Relaxed structures from a DFT study of interstitial Si near the interface of SiO2 on Si(001) (model 3)

They can include metastable forms and reference structures, such as a clean host or a free molecule. Learned potentials proposed many of the starting structures, and made any amorphous part.

A periodic cell (H6O69Si134, charge +2), relaxed in r2SCAN:
209
Lattice="10.8886 0 0 0 10.8886 0 0.5359 0.1607 30.0152" pbc="T T T"
O 8.32 2.704 0.247
O 2.811 8.192 0.158
Si 4.404 4.101 0.638
Si 1.657 7.099 0.605
Si 3.932 9.313 0.626
Si 1.293 1.286 0.725
Si 9.138 9.098 0.746
Si 7.252 1.562 0.775
Si 9.437 3.775 0.823
Si 7.45 7.377 0.765
Si 2.817 5.408 1.847
Si 5.576 8.207 1.943
Si 2.836 0.034 1.975
Si 8.324 5.518 1.963
Si 0.089 8.205 1.969
Si 5.678 2.767 2.062
Si 8.299 10.842 2.1
Si 0.043 2.621 2.177
Si 4.227 1.386 3.334
Si 1.484 4.089 3.324
Si 4.217 6.761 3.26
Si 1.453 9.568 3.344
Si 6.983 4.166 3.397
Si 9.71 6.79 3.377
Si 6.836 9.565 3.41
Si 9.627 1.268 3.518
Si 2.846 8.152 4.631
Si 2.85 2.738 4.693
Si 0.155 5.433 4.74
Si 5.553 5.468 4.719
Si 8.272 8.165 4.689
Si 5.527 0.039 4.769
Si 8.286 2.737 4.756
Si 0.14 10.845 4.814
Si 1.495 1.374 6.09
Si 6.908 1.394 6.11
Si 4.202 4.096 6.074
Si 9.668 4.073 6.1
Si 1.513 6.819 6.065
Si 6.92 6.822 6.081
Si 4.163 9.515 6.062
Si 9.621 9.495 6.107
Si 8.281 5.438 7.429
Si 2.853 5.458 7.444
Si 11.008 8.146 7.435
Si 5.546 8.182 7.433
Si 2.826 10.882 7.44
Si 8.276 10.898 7.448
Si 5.551 2.748 7.454
Si 11.014 2.711 7.462
Si 4.185 1.372 8.781
Si 9.637 1.357 8.831
Si 1.489 4.081 8.795
Si 6.922 4.094 8.818
Si 4.205 6.821 8.823
Si 9.656 6.779 8.787
Si 1.455 9.528 8.804
Si 6.896 9.549 8.8
Si 8.271 8.146 10.101
Si 5.529 10.928 10.148
Si 2.845 2.726 10.156
Si 8.272 2.729 10.19
Si 11.012 5.418 10.151
Si 5.567 5.453 10.185
Si 2.821 8.185 10.173
Si 10.997 10.877 10.188
Si 1.499 1.366 11.523
Si 6.856 1.395 11.538
Si 4.194 4.084 11.539
Si 9.662 4.085 11.543
Si 1.48 6.766 11.514
Si 6.949 6.818 11.521
Si 9.6 9.477 11.485
Si 4.167 9.592 11.516
Si 10.942 8.073 12.829
Si 5.559 8.22 12.795
Si 8.187 10.823 12.792
Si 11.035 2.716 12.88
Si 2.869 5.456 12.917
Si 8.308 5.451 12.908
Si 2.832 10.935 12.946
Si 5.516 2.764 12.966
Si 9.595 1.267 14.052
Si 1.406 9.44 14.109
Si 4.283 6.887 14.2
Si 6.843 9.528 14.24
Si 1.544 4.04 14.29
Si 6.907 4.178 14.291
Si 9.621 6.801 14.341
Si 4.17 1.421 14.392
Si 8.226 2.597 15.416
Si 10.874 10.724 15.406
Si 2.832 8.213 15.478
Si 8.226 8.208 15.62
Si 11.069 5.435 15.681
Si 5.762 5.759 15.663
Si 5.536 10.891 15.671
Si 3.042 2.982 15.806
O 1.066 0.83 16.152
Si 10.035 3.48 16.543
Si 7.208 1.111 16.939
Si 4.229 4.644 16.9
Si 1.872 6.647 16.909
Si 3.99 9.623 16.92
Si 9.354 9.753 16.892
Si 0.823 1.956 17.275
O 2.298 2.62 17.292
Si 6.916 7.154 17.256
O 8.323 10.909 17.448
O 3.043 5.662 17.465
H 3.078 10.536 17.664
H 9.573 3.915 18.023
O 6.731 1.992 18.218
O 5.015 4.034 18.187
O 1.132 7.336 18.22
O 9.87 8.938 18.248
Si 10.93 4.89 18.421
Si 5.381 8.545 18.413
O 11.129 1.254 18.592
O 9.735 6.254 18.848
Si 6.297 3.384 18.909
O 7.58 4.422 18.885
Si 10.659 7.755 18.968
Si 7.95 5.989 19.123
O 5.977 9.831 19.257
O 4.778 7.499 19.523
Si 10.911 1.212 20.201
O 5.873 3.106 20.415
O 10.971 8.087 20.489
O 9.326 1.159 20.553
O 0.697 2.561 20.742
O 7.856 6.298 20.709
O 0.69 10.714 20.726
O 4.679 0.782 20.804
Si 5.653 10.386 20.762
O 3.287 2.953 21.04
Si 4.587 7.63 21.141
Si 4.746 2.331 21.287
O 7.045 10.859 21.397
O 1.598 4.93 21.455
O 3.068 7.207 21.481
O 4.927 9.165 21.548
Si 10.925 9.417 21.456
Si 1.822 3.312 21.637
Si 8.591 0.239 21.69
O 9.354 9.697 21.705
O 5.599 6.639 21.904
Si 7.088 6.09 22.178
Si 2.366 6.041 22.364
O 7.053 4.533 22.625
O 5.26 2.526 22.804
O 0.829 9.131 22.808
O 8.755 0.967 23.1
O 1.583 2.774 23.128
O 3.525 5.223 23.131
O 7.776 6.966 23.338
O 1.39 6.681 23.464
Si 6.261 3.508 23.632
H 2.021 3.18 23.887
Si 0.707 8.041 24.007
O 10.058 7.721 24.276
O 7.254 2.576 24.489
Si 8.107 1.201 24.561
O 5.404 4.399 24.671
Si 3.958 5.109 24.684
Si 8.611 7.209 24.719
O 7.182 10.803 24.939
O 2.793 4.172 25.322
O 4.045 6.57 25.346
O 1.396 8.615 25.321
O 8.719 5.8 25.517
O 9.343 1.401 25.573
O 7.972 8.367 25.653
O 5.451 8.81 25.727
Si 6.89 9.545 25.936
H 2.858 10.598 25.892
O 0.775 2.686 26.161
Si 4.556 7.651 26.447
Si 2.175 9.441 26.479
Si 2.055 3.553 26.631
Si 10.183 2.229 26.675
O 9.37 3.601 26.989
Si 8.978 5.177 26.998
O 3.272 8.396 27.094
O 3.127 2.595 27.357
O 5.294 4.138 27.426
O 6.942 10.159 27.438
O 5.419 6.818 27.542
O 1.649 4.783 27.585
O 1.115 9.96 27.584
O 5.393 1.431 27.736
O 10.197 6.026 27.679
O 7.615 5.345 27.84
O 10.39 1.204 27.917
Si 4.583 2.799 28.025
Si 6.032 5.426 28.111
Si 6.16 0.215 28.499
Si 0.587 5.524 28.552
Si 11.038 10.765 28.603
O 9.917 9.743 29.188
O 1.377 6.725 29.29
H 7.696 7.3 29.348
O 5.095 10.181 29.302
O 7.217 0.91 29.496
O 4.431 3.087 29.613
O 10.911 4.442 29.604
H 2.342 2.382 29.736
O 5.77 5.341 29.717
O 0.962 0.317 29.927

A periodic cell (H6O69Si134, charge +1, net moment 1 μB), relaxed in r2SCAN:
209
Lattice="10.8886 0 0 0 10.8886 0 0.5359 0.1607 30.0152" pbc="T T T"
O 2.812 8.207 0.137
O 8.319 2.714 0.239
Si 4.42 4.11 0.636
Si 1.659 7.116 0.597
Si 3.936 9.326 0.61
Si 1.298 1.304 0.715
Si 9.152 9.104 0.747
Si 7.259 1.566 0.776
Si 9.43 3.786 0.826
Si 7.458 7.39 0.762
Si 2.824 5.419 1.83
Si 5.58 8.222 1.929
Si 2.842 0.048 1.96
Si 8.325 5.531 1.962
Si 0.101 8.218 1.972
Si 5.688 2.777 2.062
Si 8.313 10.853 2.096
Si 0.046 2.634 2.167
Si 4.222 6.775 3.247
Si 4.231 1.397 3.324
Si 1.49 4.103 3.309
Si 1.464 9.586 3.341
Si 6.99 4.179 3.398
Si 9.716 6.802 3.371
Si 6.841 9.578 3.398
Si 9.637 1.282 3.515
Si 2.856 8.166 4.626
Si 2.854 2.753 4.679
Si 0.164 5.445 4.728
Si 5.558 5.485 4.712
Si 8.278 8.181 4.679
Si 5.534 0.052 4.757
Si 8.296 2.752 4.755
Si 0.151 10.864 4.811
Si 1.504 1.397 6.086
Si 6.913 1.407 6.099
Si 4.206 4.109 6.058
Si 9.681 4.093 6.093
Si 1.517 6.83 6.052
Si 6.927 6.842 6.072
Si 4.175 9.532 6.054
Si 9.627 9.511 6.096
Si 5.552 2.761 7.437
Si 2.86 5.471 7.426
Si 8.291 5.46 7.415
Si 5.558 8.203 7.429
Si 11.012 8.158 7.419
Si 2.837 10.9 7.43
Si 8.282 10.913 7.437
Si 0.138 2.736 7.459
Si 4.197 1.386 8.776
Si 9.643 1.377 8.812
Si 1.507 4.103 8.796
Si 6.925 4.113 8.787
Si 4.21 6.834 8.801
Si 9.659 6.803 8.782
Si 1.46 9.541 8.78
Si 6.91 9.569 8.802
Si 11.027 5.452 10.141
Si 2.829 8.201 10.146
Si 8.282 8.17 10.113
Si 5.542 0.059 10.152
Si 2.859 2.735 10.158
Si 8.269 2.753 10.16
Si 5.577 5.47 10.155
Si 10.999 10.886 10.159
Si 1.497 1.355 11.498
Si 6.877 1.422 11.537
Si 4.222 4.105 11.518
Si 9.659 4.109 11.496
Si 1.486 6.815 11.506
Si 6.94 6.832 11.505
Si 9.611 9.517 11.491
Si 4.176 9.591 11.495
Si 10.998 2.697 12.812
Si 10.96 8.138 12.846
Si 5.542 8.214 12.8
Si 8.199 10.859 12.813
Si 2.879 5.47 12.865
Si 8.324 5.483 12.865
Si 2.829 10.912 12.918
Si 5.558 2.804 12.968
Si 9.597 1.302 14.093
Si 1.461 4.084 14.147
Si 4.274 6.847 14.224
Si 1.435 9.461 14.188
Si 6.846 9.539 14.232
Si 4.207 1.376 14.324
Si 7.022 4.164 14.301
Si 9.62 6.839 14.305
Si 8.349 2.661 15.535
Si 3.006 2.999 15.541
Si 2.83 8.141 15.538
Si 10.934 10.83 15.463
Si 11.017 5.398 15.552
Si 5.94 5.842 15.592
Si 8.265 8.281 15.627
Si 5.545 10.894 15.68
O 1.099 1.038 16.157
Si 4.231 4.712 16.423
Si 10.011 3.705 16.812
Si 1.689 6.558 16.832
Si 7.195 1.172 16.938
Si 3.964 9.633 16.912
Si 9.39 9.832 16.947
Si 0.757 2.126 17.301
O 2.326 2.841 17.29
Si 6.924 7.221 17.251
O 2.899 5.428 17.431
O 8.308 10.968 17.498
H 3.027 10.552 17.621
O 4.616 3.964 18.046
O 6.537 2.057 18.176
H 9.562 4.074 18.17
O 1.011 7.13 18.197
O 9.956 8.979 18.239
Si 5.334 8.532 18.397
O 0.364 1.321 18.635
Si 2.857 4.059 18.62
Si 6.039 3.433 18.846
O 7.215 4.543 18.833
O 9.477 6.399 18.914
Si 10.549 7.632 18.944
Si 7.877 6.05 19.113
O 5.972 9.779 19.272
O 4.733 7.464 19.511
Si 10.864 1.181 20.206
O 5.449 3.213 20.311
O 10.993 8.044 20.439
O 9.261 1.057 20.473
O 7.697 6.286 20.715
O 0.654 10.688 20.721
O 4.666 0.749 20.762
Si 5.62 10.336 20.761
O 0.534 2.516 20.889
Si 4.516 7.598 21.129
Si 4.625 2.257 21.343
O 3.094 2.7 21.419
O 3.003 7.132 21.448
Si 10.907 9.349 21.398
O 7.002 10.783 21.439
O 1.531 4.86 21.55
O 4.832 9.141 21.531
Si 8.566 0.156 21.652
O 9.331 9.619 21.673
Si 1.62 3.247 21.827
O 5.501 6.638 21.962
Si 7 6.08 22.177
Si 2.333 5.991 22.388
O 6.993 4.514 22.608
O 5.362 2.413 22.763
O 0.803 9.086 22.771
O 8.771 0.914 23.051
O 3.513 5.177 23.134
O 1.227 2.851 23.331
O 7.695 6.936 23.357
O 1.416 6.664 23.521
Si 6.277 3.451 23.616
Si 0.674 8.022 23.985
H 1.723 3.233 24.063
O 10.026 7.667 24.221
Si 8.157 1.177 24.52
O 7.311 2.558 24.466
O 5.369 4.278 24.664
Si 3.966 5.069 24.677
Si 8.583 7.178 24.697
O 7.229 10.79 24.937
O 4.129 6.537 25.313
O 1.314 8.63 25.314
O 2.777 4.199 25.359
O 9.405 1.391 25.519
O 8.702 5.771 25.503
O 7.983 8.342 25.657
O 5.467 8.819 25.727
H 2.855 10.564 25.849
Si 6.917 9.536 25.933
O 0.795 2.7 26.218
Si 4.578 7.639 26.42
Si 2.16 9.42 26.447
Si 10.19 2.217 26.662
Si 2.081 3.56 26.675
O 9.351 3.574 26.975
Si 8.985 5.158 26.981
O 3.258 8.354 27.029
O 3.167 2.588 27.358
O 5.324 4.147 27.424
O 6.968 10.154 27.435
O 5.434 6.827 27.54
O 10.229 5.998 27.63
O 1.144 9.962 27.584
O 5.437 1.439 27.723
O 1.701 4.777 27.654
O 7.639 5.354 27.848
O 10.372 1.178 27.896
Si 4.623 2.802 28.021
Si 6.054 5.438 28.112
Si 6.183 0.212 28.491
Si 0.594 5.532 28.556
Si 11.05 10.759 28.593
O 9.94 9.73 29.184
O 1.353 6.754 29.291
H 7.714 7.316 29.341
O 5.099 10.187 29.279
O 7.23 0.9 29.501
O 4.466 3.087 29.609
O 10.892 4.463 29.603
H 2.354 2.403 29.731
O 5.786 5.353 29.715
O 0.968 0.34 29.908

A periodic cell (H6O69Si134, charge +1, net moment 1 μB), relaxed in r2SCAN:
209
Lattice="10.8886 0 0 0 10.8886 0 0.5359 0.1607 30.0152" pbc="T T T"
O 2.801 8.205 0.135
O 8.31 2.717 0.23
Si 4.4 4.113 0.633
Si 1.647 7.114 0.589
Si 3.922 9.326 0.608
Si 1.284 1.303 0.711
Si 9.134 9.112 0.733
Si 7.243 1.574 0.765
Si 9.425 3.788 0.812
Si 7.445 7.392 0.752
Si 2.809 5.422 1.831
Si 5.568 8.222 1.925
Si 2.828 0.048 1.958
Si 8.316 5.533 1.951
Si 0.084 8.22 1.957
Si 5.674 2.781 2.055
Si 8.294 10.857 2.086
Si 10.922 2.635 2.162
Si 4.211 6.776 3.245
Si 4.22 1.398 3.32
Si 1.478 4.102 3.307
Si 1.448 9.583 3.332
Si 6.979 4.181 3.389
Si 9.705 6.803 3.362
Si 6.83 9.579 3.393
Si 9.622 1.282 3.507
Si 2.842 8.167 4.62
Si 2.845 2.752 4.677
Si 8.284 2.753 4.749
Si 0.152 5.447 4.722
Si 5.547 5.484 4.707
Si 8.267 8.18 4.673
Si 5.522 0.053 4.753
Si 0.136 10.861 4.803
Si 1.508 6.83 6.049
Si 4.162 9.531 6.049
Si 1.492 1.391 6.077
Si 6.903 1.407 6.096
Si 4.196 4.109 6.06
Si 9.671 4.092 6.087
Si 6.918 6.839 6.067
Si 9.616 9.509 6.094
Si 5.546 2.761 7.439
Si 2.847 5.472 7.43
Si 8.285 5.458 7.413
Si 5.546 8.2 7.421
Si 11.004 8.157 7.419
Si 2.826 10.899 7.426
Si 8.271 10.912 7.435
Si 11.016 2.73 7.451
Si 4.184 1.388 8.772
Si 9.635 1.374 8.811
Si 1.491 4.097 8.791
Si 6.928 4.109 8.79
Si 4.203 6.835 8.803
Si 9.652 6.8 8.782
Si 1.452 9.54 8.78
Si 6.893 9.565 8.794
Si 5.528 0.057 10.144
Si 11.007 5.434 10.143
Si 2.819 8.199 10.15
Si 8.27 8.171 10.104
Si 2.853 2.742 10.155
Si 8.268 2.744 10.169
Si 5.578 5.469 10.151
Si 10.997 10.891 10.159
Si 1.491 1.369 11.499
Si 6.86 1.415 11.532
Si 4.232 4.102 11.517
Si 9.652 4.093 11.529
Si 1.482 6.788 11.495
Si 6.941 6.828 11.508
Si 9.6 9.519 11.48
Si 4.16 9.602 11.502
Si 10.94 8.106 12.804
Si 5.552 8.233 12.783
Si 8.197 10.87 12.807
Si 11.025 2.71 12.851
Si 2.893 5.467 12.865
Si 8.293 5.459 12.895
Si 2.822 10.943 12.929
Si 5.544 2.787 12.973
Si 9.576 1.326 14.1
Si 1.398 9.456 14.109
Si 1.548 4.057 14.188
Si 4.264 6.905 14.182
Si 6.841 9.547 14.221
Si 6.946 4.176 14.336
Si 9.636 6.803 14.289
Si 4.175 1.427 14.363
Si 10.856 10.739 15.41
Si 11.095 5.413 15.532
Si 2.805 8.209 15.481
Si 8.33 2.694 15.559
Si 5.733 5.765 15.645
Si 8.227 8.211 15.582
Si 3.019 2.993 15.73
Si 5.545 10.914 15.662
O 1.039 0.855 16.142
Si 10.106 3.668 16.755
Si 1.778 6.598 16.821
Si 7.217 1.149 16.93
Si 4.17 4.649 16.852
Si 3.963 9.656 16.885
Si 9.33 9.745 16.894
Si 0.812 2.012 17.244
O 2.314 2.63 17.232
Si 6.859 7.201 17.205
O 2.975 5.646 17.411
O 8.299 10.906 17.446
H 3.05 10.584 17.61
O 4.92 3.993 18.144
O 1.022 7.275 18.12
O 6.693 1.992 18.231
O 9.793 8.891 18.25
Si 5.327 8.562 18.385
O 11.181 1.274 18.586
O 7.449 4.487 18.838
Si 6.219 3.394 18.871
Si 10.306 4.541 18.907
O 9.584 6.233 18.897
Si 10.59 7.67 18.916
H 0.849 4.884 19.073
Si 7.815 6.054 19.094
O 5.954 9.82 19.254
O 4.747 7.501 19.51
Si 10.903 1.16 20.171
O 5.813 3.143 20.393
O 10.947 8.013 20.438
O 9.311 1.09 20.51
O 7.72 6.348 20.688
Si 5.621 10.375 20.749
O 0.667 10.645 20.672
O 4.673 0.788 20.789
O 0.664 2.482 20.815
O 3.247 2.931 21.055
Si 4.521 7.634 21.121
Si 4.721 2.334 21.268
Si 10.9 9.344 21.39
O 7.019 10.81 21.41
O 1.543 4.866 21.542
O 3.01 7.163 21.453
O 4.84 9.176 21.525
Si 8.577 0.179 21.653
Si 1.791 3.249 21.686
O 9.332 9.633 21.667
O 5.521 6.678 21.947
Si 7.014 6.122 22.167
Si 2.344 6.006 22.377
O 7.004 4.561 22.606
O 5.247 2.52 22.786
O 0.806 9.076 22.75
O 8.766 0.912 23.065
O 3.529 5.209 23.13
O 1.606 2.693 23.181
O 7.734 6.979 23.328
O 1.402 6.661 23.503
Si 6.249 3.505 23.603
H 2.039 3.134 23.922
Si 0.689 8.03 23.981
O 10.042 7.699 24.255
O 7.274 2.575 24.425
Si 8.116 1.194 24.514
O 5.398 4.366 24.676
Si 3.963 5.099 24.679
Si 8.587 7.212 24.696
O 7.178 10.814 24.927
O 2.791 4.181 25.328
O 4.066 6.564 25.333
O 1.36 8.651 25.286
O 9.349 1.411 25.53
O 8.688 5.803 25.501
O 7.966 8.377 25.64
O 5.445 8.823 25.721
Si 6.887 9.557 25.922
H 2.854 10.606 25.87
O 0.767 2.702 26.162
Si 4.551 7.658 26.431
Si 2.158 9.451 26.447
Si 10.169 2.236 26.649
Si 2.049 3.565 26.632
O 9.348 3.603 26.965
Si 8.961 5.181 26.977
O 3.249 8.393 27.055
O 3.118 2.603 27.36
O 5.279 4.156 27.42
O 6.939 10.173 27.424
O 5.409 6.836 27.54
O 1.646 4.797 27.585
O 1.107 9.974 27.561
O 5.39 1.447 27.721
O 10.187 6.027 27.651
O 7.604 5.353 27.83
O 10.366 1.205 27.888
Si 4.577 2.811 28.019
Si 6.021 5.442 28.105
Si 6.154 0.228 28.484
Si 0.572 5.538 28.539
Si 11.029 10.776 28.581
O 9.915 9.751 29.172
O 1.355 6.743 29.277
H 7.695 7.315 29.333
O 5.084 10.193 29.279
O 7.207 0.921 29.485
O 4.434 3.096 29.607
O 10.892 4.456 29.587
H 2.337 2.405 29.729
O 5.765 5.355 29.709
O 0.956 0.341 29.896

A periodic cell (H6O69Si134), relaxed in r2SCAN:
209
Lattice="10.8886 0 0 0 10.8886 0 0.5359 0.1607 30.0152" pbc="T T T"
O 2.809 8.222 0.13
O 8.306 2.733 0.241
Si 4.418 4.103 0.637
Si 1.661 7.128 0.594
Si 3.932 9.341 0.606
Si 1.292 1.302 0.683
Si 7.258 1.575 0.779
Si 9.415 3.797 0.848
Si 7.457 7.403 0.765
Si 9.159 9.105 0.753
Si 2.826 5.429 1.82
Si 2.839 0.07 1.95
Si 5.579 8.243 1.923
Si 8.318 5.549 1.973
Si 0.107 8.23 1.976
Si 5.686 2.784 2.067
Si 8.321 10.868 2.091
Si 0.044 2.63 2.155
Si 4.22 6.797 3.236
Si 4.225 1.416 3.324
Si 1.486 4.117 3.293
Si 1.463 9.613 3.334
Si 6.98 4.2 3.399
Si 9.716 6.823 3.373
Si 6.842 9.602 3.39
Si 9.634 1.301 3.516
Si 2.861 8.198 4.613
Si 2.856 2.784 4.673
Si 0.172 5.47 4.718
Si 5.555 5.517 4.705
Si 8.282 8.212 4.674
Si 5.539 0.08 4.75
Si 8.299 2.784 4.751
Si 0.154 10.892 4.808
Si 1.524 6.867 6.039
Si 4.177 9.566 6.043
Si 1.503 1.434 6.076
Si 6.913 1.443 6.093
Si 4.205 4.149 6.054
Si 9.687 4.131 6.084
Si 6.927 6.876 6.06
Si 9.629 9.547 6.092
Si 2.843 0.056 7.414
Si 8.289 0.069 7.431
Si 5.561 2.809 7.429
Si 2.866 5.52 7.423
Si 8.304 5.508 7.402
Si 0.137 8.204 7.408
Si 5.565 8.245 7.415
Si 0.144 2.781 7.451
Si 4.191 1.444 8.757
Si 9.648 1.431 8.805
Si 1.505 4.159 8.786
Si 6.949 4.159 8.774
Si 4.222 6.886 8.794
Si 9.669 6.86 8.767
Si 1.468 9.596 8.769
Si 6.909 9.616 8.785
Si 5.544 0.122 10.119
Si 11.019 0.072 10.149
Si 2.866 2.804 10.144
Si 5.611 5.526 10.13
Si 11.019 5.504 10.131
Si 8.305 8.243 10.095
Si 2.84 8.261 10.133
Si 8.285 2.805 10.165
Si 1.494 1.451 11.501
Si 6.863 1.479 11.517
Si 4.261 4.163 11.486
Si 9.675 4.16 11.517
Si 1.484 6.874 11.475
Si 6.987 6.882 11.48
Si 9.616 9.616 11.477
Si 4.178 9.677 11.475
Si 5.607 8.314 12.714
Si 8.21 0.084 12.812
Si 2.904 5.53 12.796
Si 10.963 8.219 12.797
Si 2.845 0.138 12.908
Si 11.027 2.791 12.869
Si 8.334 5.524 12.89
Si 5.559 2.853 12.962
Si 4.29 6.98 14.046
Si 9.542 1.453 14.148
Si 1.406 9.592 14.113
Si 1.586 4.15 14.161
Si 6.876 9.604 14.193
Si 6.981 4.222 14.316
Si 9.678 6.897 14.265
Si 4.186 1.495 14.361
Si 2.898 8.312 15.345
Si 10.841 10.876 15.431
Si 0.297 5.551 15.487
Si 5.722 5.837 15.491
Si 5.589 0.088 15.621
Si 8.247 8.269 15.567
Si 8.347 2.841 15.697
Si 3.005 3.055 15.736
O 0.903 1.107 16.158
Si 1.924 6.758 16.741
Si 10.118 3.995 16.84
Si 4.225 4.711 16.761
Si 3.981 9.739 16.82
Si 9.361 9.794 16.895
Si 7.198 1.187 16.991
Si 6.786 7.225 17.086
O 2.287 2.761 17.247
Si 0.741 2.239 17.309
O 3.06 5.734 17.333
H 3.011 10.681 17.446
O 8.305 10.94 17.459
O 5.067 4.089 18
O 1.364 7.651 17.996
O 9.932 8.927 18.174
O 6.472 1.835 18.311
Si 5.277 8.573 18.331
O 7.419 6.399 18.36
O 11.142 1.438 18.631
Si 10.163 5.383 18.768
Si 10.823 7.685 18.774
Si 5.957 3.213 19.001
O 5.901 9.776 19.276
O 4.683 7.476 19.411
O 7.246 4.038 19.501
Si 8.048 5.442 19.52
H 11.22 4.807 19.622
Si 10.774 1.217 20.183
O 5.03 2.94 20.273
O 11.1 8.089 20.33
O 9.175 1.042 20.447
O 0.599 10.734 20.697
Si 5.582 10.222 20.807
O 4.48 0.497 20.962
O 0.38 2.529 20.956
O 7.981 6.092 21.014
Si 4.566 7.46 21.032
Si 10.888 9.354 21.318
Si 4.409 2.039 21.44
O 3.045 7.061 21.409
O 6.951 10.77 21.442
O 1.619 4.775 21.503
O 4.98 8.93 21.58
O 9.295 9.572 21.571
Si 8.523 10.997 21.615
O 2.882 2.432 21.698
O 5.54 6.395 21.746
Si 1.479 3.197 21.913
Si 2.357 5.94 22.343
Si 6.988 5.932 22.281
O 6.929 4.379 22.737
O 0.724 9.067 22.73
O 5.277 2.274 22.785
O 8.77 0.823 23.041
O 3.52 5.166 23.157
O 0.915 3.027 23.411
O 1.368 6.625 23.418
O 7.473 6.854 23.524
Si 6.175 3.287 23.664
Si 0.589 7.956 23.898
H 1.445 3.37 24.136
O 9.93 7.582 24.105
Si 8.164 1.087 24.509
O 7.23 2.404 24.503
O 5.252 4.086 24.727
Si 3.934 5.007 24.696
Si 8.533 7.105 24.727
O 7.291 10.669 24.948
O 4.195 6.464 25.329
O 1.198 8.517 25.276
O 2.677 4.238 25.378
O 9.41 1.37 25.501
O 8.734 5.697 25.514
H 2.762 10.46 25.709
O 8.01 8.254 25.757
O 5.484 8.777 25.763
Si 6.947 9.464 25.975
O 0.78 2.679 26.274
Si 4.574 7.598 26.422
Si 2.086 9.333 26.36
Si 10.167 2.181 26.67
Si 2.068 3.546 26.704
O 9.323 3.527 27.02
Si 8.992 5.118 27.001
O 3.21 8.298 26.953
O 3.197 2.583 27.327
O 5.351 4.149 27.441
O 1.115 9.916 27.523
O 6.982 10.131 27.46
O 10.248 5.957 27.628
O 5.409 6.825 27.59
O 5.46 1.44 27.717
O 1.725 4.736 27.73
O 10.34 1.127 27.892
O 7.65 5.372 27.863
Si 4.642 2.801 28.013
Si 6.064 5.443 28.134
Si 6.191 0.209 28.491
Si 0.603 5.525 28.579
Si 11.057 10.718 28.563
O 9.958 9.698 29.186
O 1.35 6.769 29.289
H 7.721 7.332 29.343
O 5.089 10.2 29.273
O 7.231 0.898 29.51
O 4.465 3.084 29.601
O 10.887 4.485 29.642
H 2.337 2.42 29.71
O 5.807 5.343 29.736
O 1.013 0.316 29.85
